At the r²SCAN+rVV10 level, BaBiSe3 in C2/m shows an E_f of -1.12 eV/atom.
According to r²SCAN, stannite-type copper cadmium tin selenide has a number of electrons in occupied 3d states per Cu atom of 9.8, a centroid of the occupied Cu 3d PDOS (E_F = 0) of -1.89 eV, a number of electrons in occupied 4d states per Cd atom of 10, a centroid of the occupied Cd 4d PDOS (E_F = 0) of -9.01 eV, a number of electrons in occupied 5s states per Sn atom of 1.3 and a centroid of the occupied Sn 5s PDOS (E_F = 0) of -8.57 eV.
According to r²SCAN, Pd5ZnS in P4/mmm has a shear elastic modulus of 50.7 GPa, an elastic modulus (E) of 138 GPa, a transverse contraction ratio of 0.36, a ρ_calc of 10 g/cc, a bulk modulus B of 163 GPa and an A^U of 0.34.
At the r²SCAN level, Rh4ZnAl3 in I4/mmm shows an average interband ε₂ between 800 and 2500 nm of 19.
According to r²SCAN, FeIr in Pm-3m has a volume-normalized absorption cross section of a small nanosphere in water (400–700 nm) of 7.3 μm²/μm³ and a volume-normalized absorption cross section of a small nanosphere in water (700–1350 nm) of 2.0 μm²/μm³.
At the r²SCAN+rVV10 level, LiBaGaSb2 in I-4m2 shows an electron effective mass for density of states calculations of 0.080 mₑ, an effective DOS N_c (T = 300 K) of 5.7e+17 cm^-3, an E_CB2 − E_CB1 of 0.19 eV, a hole effective mass m_p* of 0.13 mₑ, a density of states effective mass of holes of 0.50 mₑ and an effective density of states in the valence band at 300 K of 8.8e+18 cm^-3.
At the r²SCAN level, NaAgCl2 in R-3m shows a nearest-neighbour Ag–Cl distance of 2.78 angstrom and a nearest-neighbour Na–Cl distance of 2.80 angstrom.
At the r²SCAN level, SrCo2Si2 in Cmcm shows an E_f of -0.38 eV/atom.
At the r²SCAN level, CaMg2In4 in I4/mmm shows an electric field gradient (EFG) V_zz at calcium nuclei of 1.62 ×10²¹ V/m², an EFG asymmetry parameter η at the Ca site of 0.00, a size of the Ca NMR quadrupolar coupling C_Q of 1.60 MHz, a highest-frequency Ca NQR line of 0.343 MHz, an electric field gradient (EFG) V_zz at magnesium nuclei of -0.74 ×10²¹ V/m² and an EFG asymmetry parameter η at the Mg site of 0.00.
At the r²SCAN+rVV10 level, SrTeSe3 in Pnma shows a mean Bader charge on strontium atoms of 1.53 e, a mean Bader charge on tellurium atoms of 0.86 e and a mean Bader charge on selenium atoms of -0.80 e.
At the r²SCAN level, Ti4VIn3 in P4/mmm shows a J_s of 0.019 T and a spin polarisation P(E_F) of 17 %.
According to r²SCAN, TiV4S8 in P6_3/mmc has a J_s of 0.014 T and a spin polarisation P(E_F) of 54 %.
At the r²SCAN level, Y2Fe3Rh2B4 in Fmmm shows a plasma energy of 1.23 eV, a root-mean-square Fermi velocity of 2.29 ×10⁵ m/s, a ρλ of 79.5 ×10⁻¹⁶ Ω m², a minimum plasma frequency of 1.10 eV, a Drude plasma energy (maximum over directions) of 1.32 eV and a resistivity–mean free path product along the best axis of 73.5 ×10⁻¹⁶ Ω m².
At the r²SCAN+U level, CaFe4(PO4)4 in P-1 shows a number of electrons in occupied 3d states per Fe atom of 5.9, a mean energy of the filled iron 3d states measured from the valence band edge of -5.15 eV, a number of electrons in occupied 3p states per P atom of 1.0, a mean energy of the filled phosphorus 3p states measured from the valence band edge of -6.70 eV, a number of electrons in occupied 2p states per O atom of 5.1 and a mean energy of the filled oxygen 2p states measured from the valence band edge of -4.49 eV.
According to r²SCAN, Mg6IrGa2 in P-62m has a bulk modulus B of 61 GPa.
According to r²SCAN+rVV10, Tl3Ce2CrSe6 in C2/m has a J_s of 0.17 T and a spin polarisation P(E_F) of 100 %.
According to r²SCAN, MgNi2Ga3 in Cmcm has a volume-normalized absorption cross section of a small nanosphere in water (400–700 nm) of 18 μm²/μm³ and a volume-normalized absorption cross section of a small nanosphere in water (700–1350 nm) of 5.2 μm²/μm³.
At the r²SCAN level, ZrTaMoIr in F-43m shows a plasma energy of 3.39 eV, a root-mean-square Fermi velocity of 5.91 ×10⁵ m/s and a ρλ of 26.7 ×10⁻¹⁶ Ω m².
At the r²SCAN+rVV10 level, C6H8Li2O4 in P-1 shows an E_f of -0.80 eV/atom.
At the r²SCAN+rVV10 level, Zr3GeTe3 in I4_132 shows a plasma energy of 1.86 eV, a root-mean-square Fermi velocity of 2.86 ×10⁵ m/s and a ρλ of 43.6 ×10⁻¹⁶ Ω m².
At the r²SCAN level, Co2CrGe Heusler alloy shows an E_f of -0.10 eV/atom.
At the r²SCAN level, Pd3GaBi2 in Cmc2_1 shows an electric field gradient (EFG) V_zz at gallium nuclei of 5.12 ×10²¹ V/m², an EFG asymmetry parameter η at the Ga site of 0.74, a size of the Ga NMR quadrupolar coupling C_Q of 21.2 MHz, a highest-frequency Ga NQR line of 11.5 MHz, an electric field gradient (EFG) V_zz at bismuth nuclei of 32.3 ×10²¹ V/m² and an EFG asymmetry parameter η at the Bi site of 0.61.
According to r²SCAN, Yb2Ni12As7 in P-6 (remark: metallic, and in good metals electrons carry most of the heat) has a B/G of 3.29, a v_l of 4.81 km/s, a transverse acoustic velocity of 2.24 km/s, an average sound speed v_avg of 2.52 km/s, a θ_D of 315 K and a κ_L,min of 0.91 W m⁻¹ K⁻¹.
At the r²SCAN+rVV10 level, SrCa2CdBr8 in P2/m shows an E_f of -1.98 eV/atom.
At the r²SCAN+rVV10 level, RbKNa2I4 in P2/m shows a mean Bader charge on rubidium atoms of 0.81 e, a mean Bader charge on potassium atoms of 0.83 e, a mean Bader charge on sodium atoms of 0.87 e and a mean Bader charge on iodine atoms of -0.84 e.
At the r²SCAN level, Rb4PtO4 in C2/m shows an E_coh with spin-orbit coupling of 3.40 eV/atom.
At the r²SCAN level, lithium fluoride (LiF) shows a shear elastic modulus of 57.8 GPa, an elastic modulus (E) of 139 GPa, a transverse contraction ratio of 0.20, a ρ_calc of 2.71 g/cc, a bulk modulus B of 77.6 GPa and an A^U of 0.17. In the lab, it shows a shear modulus of 48.46 GPa (rock salt, 297 K, adiabatic, Hill average from single-crystal constants, resonance), a Young's modulus of 116 GPa (cubic, 293 K, polycrystal average from single-crystal data), a Poisson's ratio of 0.215 (298 K, adiabatic, Hill average of single-crystal elastic constants, ultrasonic), a density of 2.6 g/cm³ (single crystal, 293 K) and a bulk modulus of 67.1 GPa.
According to r²SCAN+U, Co6OF11 in Cm has a magnetic moment at the O site of 0.36 Bohr magnetons.
At the r²SCAN level, La8InGa2 in Immm shows a plasma energy of 2.36 eV, a root-mean-square Fermi velocity of 2.63 ×10⁵ m/s, a ρλ of 24.8 ×10⁻¹⁶ Ω m², a minimum plasma frequency of 2.33 eV, a Drude plasma energy (maximum over directions) of 2.38 eV and a resistivity–mean free path product along the best axis of 23.9 ×10⁻¹⁶ Ω m².
According to r²SCAN, HfTaCo4 in F-43m has a plasma energy of 3.09 eV, a root-mean-square Fermi velocity of 2.44 ×10⁵ m/s, a ρλ of 13.5 ×10⁻¹⁶ Ω m² and a spin polarization P of the electric current of 41 %.
According to r²SCAN+rVV10 shifted to the HSE06 gap, HfS2Br2 in P-1 has a refractive index at 16° from [001] at a wavelength of 589 nm of 2.31, an index of refraction at 589 nm along a principal axis tilted 20° from a of 2.39 and a refractive index n at 17° from [010] (λ = 589 nm) of 2.41.
At the r²SCAN level, SrAc2H4S2 in I4/mmm shows a calculated electronic band gap of 1.72 eV.